According to transition-state theory on r2SCAN+rVV10 with PBEsol's prefactor, a single W adatom on Ta(110) with Mn in a quarter of its top layer (remark: not checked against measurements; the clean slab's structure differs between functionals; the added element's arrangement is assumed; the prefactor is assumed, and may be tenfold off) has a rate per path of exchange with a surface atom (25 °C) of 0.21 s⁻¹, a rate per path of exchange with a surface atom (100 °C) of 94 s⁻¹, a rate per path of exchange with a surface atom (250 °C) of 97000 s⁻¹ and a rate per path of exchange with a surface atom (400 °C) of 4.5e+06 s⁻¹. At the transition-state theory on PBEsol with r2SCAN+rVV10's prefactor level, a single Pb adatom on W(100) (remark: the same calculation in r2SCAN+rVV10 missed its lab check on barriers; the prefactor is assumed, and may be tenfold off) shows a rate per path of exchange with a surface atom (25 °C) of 1.7e-15 s⁻¹, a rate per path of exchange with a surface atom (100 °C) of 5.1e-10 s⁻¹, a rate per path of exchange with a surface atom (250 °C) of 0.00091 s⁻¹ and a rate per path of exchange with a surface atom (400 °C) of 2.6 s⁻¹. According to transition-state theory on RPBE with r2SCAN+rVV10's prefactor, a single Ru adatom on 3% biaxially tensile-strained Au(111) (remark: not checked against measurements; the adatom is metastable, as it's lower once it enters or rearranges the surface; probably depends on the cell's size; the prefactor is assumed, and may be tenfold off; only a scale, as the barrier is under 3 kT) has a rate per path of exchange with a surface atom (100 °C) of 1.8e+11 s⁻¹, a rate per path of exchange with a surface atom (250 °C) of 3.9e+11 s⁻¹ and a rate per path of exchange with a surface atom (400 °C) of 6e+11 s⁻¹. According to transition-state theory on r2SCAN+rVV10, a single Co adatom on Al(111) with Ag in a quarter of its top layer (remark: not checked against measurements; a lower site may have been missed; the adatom is metastable, as it's lower once it enters or rearranges the surface; functionals disagree on its spin; the added element's arrangement is assumed; the prefactor is assumed, and may be tenfold off) has a rate per path of exchange with a surface atom (25 °C) of 49 s⁻¹, a rate per path of exchange with a surface atom (100 °C) of 7400 s⁻¹, a rate per path of exchange with a surface atom (250 °C) of 2.3e+06 s⁻¹ and a rate per path of exchange with a surface atom (400 °C) of 5.4e+07 s⁻¹. According to transition-state theory on RPBE with r2SCAN+rVV10's prefactor, a single Ir adatom on 1.5% biaxially tensile-strained Ag(111) (remark: not checked against measurements; functionals disagree on its spin; the prefactor is assumed, and may be tenfold off) has a rate per path of exchange with a surface atom (25 °C) of 250 s⁻¹, a rate per path of exchange with a surface atom (100 °C) of 24000 s⁻¹, a rate per path of exchange with a surface atom (250 °C) of 4.2e+06 s⁻¹ and a rate per path of exchange with a surface atom (400 °C) of 7.3e+07 s⁻¹. At the transition-state theory on RPBE with r2SCAN+rVV10's prefactor level, a single W adatom on Cu(111) with Ag in a quarter of its top layer (remark: not checked against measurements; the added element's arrangement is assumed; the prefactor is assumed, and may be tenfold off) shows a rate per path of exchange with a surface atom (25 °C) of 14 s⁻¹, a rate per path of exchange with a surface atom (100 °C) of 2400 s⁻¹, a rate per path of exchange with a surface atom (250 °C) of 840000 s⁻¹ and a rate per path of exchange with a surface atom (400 °C) of 2.2e+07 s⁻¹. At the transition-state theory on r2SCAN+rVV10 level, an isolated Cu adatom on Pt(100) (remark: this method missed its lab check on barriers; the prefactor is assumed, and may be tenfold off) shows a rate per path of exchange with a surface atom (25 °C) of 0.14 s⁻¹, a rate per path of exchange with a surface atom (100 °C) of 70 s⁻¹, a rate per path of exchange with a surface atom (250 °C) of 84000 s⁻¹ and a rate per path of exchange with a surface atom (400 °C) of 4.3e+06 s⁻¹. According to transition-state theory on PBEsol with r2SCAN+rVV10's prefactor, an isolated Ti adatom on Mo(211) (remark: the same calculation in r2SCAN+rVV10 missed its lab check on barriers; the prefactor is assumed, and may be tenfold off) has a rate per path of exchange with a surface atom (25 °C) of 9.4e-11 s⁻¹, a rate per path of exchange with a surface atom (100 °C) of 3.1e-06 s⁻¹, a rate per path of exchange with a surface atom (250 °C) of 0.44 s⁻¹ and a rate per path of exchange with a surface atom (400 °C) of 320 s⁻¹.